Calculated properties

At the r2SCAN+rVV10 with HSE06 band edges level, tetragonal hafnium oxide (001) covered by cubic lithium chloride (100) shows a valence band lineup (LiCl measured from HfO2) of 0.258 eV and a conduction band lineup (LiCl measured from HfO2) of 1.85 eV.
According to r2SCAN+rVV10 with HSE06 band edges, cubic titanium cobalt antimonide (110) covered by cubic barium zirconate (110) has a valence band lineup (BaZrO3 measured from TiCoSb) of -3.39 eV and a conduction band lineup (BaZrO3 measured from TiCoSb) of -0.108 eV.
According to r2SCAN+rVV10 with HSE06 band edges, tetragonal SrAu2O4(100) covered by cubic sodium sulfide (111), lattice match 2 has a valence band lineup (Na2S measured from SrAu2O4) of 0.776 eV and a conduction band lineup (Na2S measured from SrAu2O4) of 1.23 eV.
According to r2SCAN+rVV10 with HSE06 band edges, cubic cadmium sulfide (110) covered by tetragonal silver indium sulfide (110) has a valence band lineup (AgInS2 measured from CdS) of 0.587 eV and a conduction band lineup (AgInS2 measured from CdS) of -0.0696 eV.
According to r2SCAN+rVV10 with HSE06 band edges, rhombohedral Ba3Nb2O8(01-12) covered by tetragonal barium titanate (100) has a valence band lineup (BaTiO3 measured from Ba3Nb2O8) of 0.776 eV and a conduction band lineup (BaTiO3 measured from Ba3Nb2O8) of -2.13 eV.
According to r2SCAN+rVV10 with HSE06 band edges, tetragonal SrAu2O4(100) covered by cubic sodium bromide (110) has a valence band lineup (NaBr measured from SrAu2O4) of -1.57 eV and a conduction band lineup (NaBr measured from SrAu2O4) of 0.638 eV.
According to r2SCAN+rVV10 with HSE06 band edges, rhombohedral sodium yttrium sulfide (10-14) covered by tetragonal bismuth oxychloride (001) has a valence band lineup (BiOCl measured from NaYS2) of -2.22 eV and a conduction band lineup (BiOCl measured from NaYS2) of -2.04 eV.
According to r2SCAN+rVV10 with HSE06 band edges, R-3m GeSb2Te4(0001) on R-3c Al2O3(0001) has a valence band lineup (GeSb2Te4 measured from Al2O3) of 2.41 eV and a conduction band lineup (GeSb2Te4 measured from Al2O3) of -5.56 eV.
According to r2SCAN+rVV10 with HSE06 band edges, rock-salt nickel oxide (100) covered by cubic cesium lead chloride (100) has a valence band lineup (CsPbCl3 measured from NiO) of 0.632 eV and a conduction band lineup (CsPbCl3 measured from NiO) of -2.44 eV.
According to r2SCAN+rVV10 with HSE06 band edges, tetragonal zinc cyanamide (110) covered by rock-salt potassium fluoride (100) has a valence band lineup (KF measured from ZnCN2) of -1.24 eV and a conduction band lineup (KF measured from ZnCN2) of 2.23 eV.
According to r2SCAN+rVV10 with HSE06 band edges, hexagonal Al5C3N(0001) covered by trigonal magnesium bromide (0001) has a valence band lineup (MgBr2 measured from Al5C3N) of -3.22 eV and a conduction band lineup (MgBr2 measured from Al5C3N) of -0.0656 eV.
At the r2SCAN+rVV10 with HSE06 band edges level, trigonal Ge2As2Te5(0001) covered by α-GaGeTe(0001) shows a valence band lineup (GaGeTe measured from Ge2As2Te5) of 0.0232 eV and a conduction band lineup (GaGeTe measured from Ge2As2Te5) of 0.375 eV.
At the r2SCAN+rVV10 with HSE06 band edges level, orthorhombic bismuth sulfide (100) covered by tetragonal tin dioxide (100) shows a valence band lineup (SnO2 measured from Bi2S3) of -1.77 eV and a conduction band lineup (SnO2 measured from Bi2S3) of -0.539 eV.
At the r2SCAN+rVV10 with HSE06 band edges level, Fm-3m KF(100) on Cmc21 Gd3GaO6(110) (remark: 4f levels left out) shows a valence band lineup (KF measured from Gd3GaO6) of -2.49 eV and a conduction band lineup (KF measured from Gd3GaO6) of 0.585 eV.
According to r2SCAN+rVV10 with HSE06 band edges, orthorhombic K2PtS2(013) covered by rhombohedral GST124(0001) has a valence band lineup (GeSb2Te4 measured from K2PtS2) of 0.671 eV and a conduction band lineup (GeSb2Te4 measured from K2PtS2) of -1.51 eV.
At the r2SCAN+rVV10 with HSE06 band edges level, hexagonal InGaO3(11-20) covered by cubic scandium fluoride (110) shows a valence band lineup (ScF3 measured from InGaO3) of -2.70 eV and a conduction band lineup (ScF3 measured from InGaO3) of 2.79 eV.
According to r2SCAN+rVV10 with HSE06 band edges, rhombohedral RbLaO2(0001) covered by cubic potassium chloride (100) has a valence band lineup (KCl measured from RbLaO2) of -4.68 eV and a conduction band lineup (KCl measured from RbLaO2) of -2.83 eV.
At the r2SCAN+rVV10 with HSE06 band edges level, hexagonal praseodymium bromide (11-20) covered by cubic barium sulfide (100) (remark: 4f levels left out) shows a valence band lineup (BaS measured from PrBr3) of 2.74 eV and a conduction band lineup (BaS measured from PrBr3) of 1.50 eV.
According to r2SCAN+rVV10 with HSE06 band edges, orthorhombic MgTe2O5(010) covered by tetragonal magnesium fluoride (100), lattice match 2 has a valence band lineup (MgF2 measured from MgTe2O5) of -4.34 eV and a conduction band lineup (MgF2 measured from MgTe2O5) of 2.02 eV.
According to r2SCAN+rVV10 with HSE06 band edges, cubic antiperovskite Ca3PN(110) covered by half-Heusler lithium zinc nitride (110) has a valence band lineup (LiZnN measured from Ca3PN) of 0.874 eV and a conduction band lineup (LiZnN measured from Ca3PN) of 1.15 eV.
At the r2SCAN+rVV10 with HSE06 band edges level, I-42d CuInTe2(001) on C2/c Li3TaO4(001) shows a valence band lineup (CuInTe2 measured from Li3TaO4) of 3.64 eV and a conduction band lineup (CuInTe2 measured from Li3TaO4) of -1.69 eV.
According to r2SCAN+rVV10 with HSE06 band edges, orthorhombic GeAsSe(001) covered by silicon carbide (100) [F-43m] has a valence band lineup (SiC measured from GeAsSe) of -1.46 eV and a conduction band lineup (SiC measured from GeAsSe) of -1.52 eV.
According to r2SCAN+rVV10 with HSE06 band edges, indium monoselenide (0001) [P63/mmc] covered by trigonal calcium metaantimonate (10-11) has a valence band lineup (CaSb2O6 measured from InSe) of -2.80 eV and a conduction band lineup (CaSb2O6 measured from InSe) of 0.887 eV.
At the r2SCAN+rVV10 with HSE06 band edges level, P63/mmc BN(0001) on C2/c Nb2O5(001) shows a valence band lineup (BN measured from Nb2O5) of 2.49 eV and a conduction band lineup (BN measured from Nb2O5) of 3.90 eV.
At the r2SCAN+rVV10 with HSE06 band edges level, scheelite calcium tungstate (112) covered by trigonal erbium oxyselenide (0001) (remark: 4f levels left out) shows a valence band lineup (Er2O2Se measured from CaWO4) of 2.69 eV and a conduction band lineup (Er2O2Se measured from CaWO4) of 0.0823 eV.
At the r2SCAN+rVV10 with HSE06 band edges level, tetragonal Rb2HgO2(001) covered by cubic rubidium fluoride (100) shows a valence band lineup (RbF measured from Rb2HgO2) of -2.69 eV and a conduction band lineup (RbF measured from Rb2HgO2) of 1.66 eV.
At the r2SCAN+rVV10 with HSE06 band edges level, Fm-3m CdF2(110) on F-43m CdTe(110) shows a valence band lineup (CdF2 measured from CdTe) of -4.14 eV and a conduction band lineup (CdF2 measured from CdTe) of -0.203 eV.
According to r2SCAN+rVV10 with HSE06 band edges, Fd-3m C(111) on P-3m1 La2O3(0001) has a valence band lineup (C measured from La2O3) of 2.53 eV and a conduction band lineup (C measured from La2O3) of 2.56 eV.
At the r2SCAN+rVV10 with HSE06 band edges level, cubic cesium lead chloride (100) covered by orthorhombic calcium zirconate (010) shows a valence band lineup (CaZrO3 measured from CsPbCl3) of -2.61 eV and a conduction band lineup (CaZrO3 measured from CsPbCl3) of 1.47 eV.
According to r2SCAN+rVV10 with HSE06 band edges, rhombohedral molybdenum disulfide (0001) covered by cubic strontium fluoride (110), lattice match 2 has a valence band lineup (SrF2 measured from MoS2) of -3.07 eV and a conduction band lineup (SrF2 measured from MoS2) of 4.59 eV.
According to r2SCAN+rVV10 with HSE06 band edges, Fm-3m LiF(100) on Fm-3m PbS(100) has a valence band lineup (LiF measured from PbS) of -5.20 eV and a conduction band lineup (LiF measured from PbS) of 6.20 eV.
According to r2SCAN+rVV10 with HSE06 band edges, cubic magnesium ditelluride (100) covered by rhombohedral germanium telluride (11-20) has a valence band lineup (GeTe measured from MgTe2) of 0.699 eV and a conduction band lineup (GeTe measured from MgTe2) of -0.338 eV.